When glassy (In2O3)0.282(SnO2)0.295(WO3)0.256(MgO)0.167 is calculated with r²SCAN (remark: a learned potential made the glass), the static dielectric constant is 15.4.